DFT results

## InGaZnO4 in the amorphous state, O atom (neighbours Ga at 1.86 Å (which has 4 O), Zn at 1.98 Å (4 O), Zn at 2.24 Å (4 O), In at 2.25 Å (5 O); 2.43 Å from the defect) at an O vacancy (charge +2; the missing O was bonded to 2 In, 1 Ga and 1 Zn; nearest metals Ga at 2.1 Å, In at 2.4 Å, Zn at 2.6 Å, In at 2.8 Å and Zn at 3.2 Å)
LAK on r2SCAN geometries results
remark: such values missed their lab check; a learned potential made the glass; includes a lasting rearrangement of the glass
quadrupole coupling C_Q of ¹⁷O: 2.48 MHz
field-gradient asymmetry η: 0.65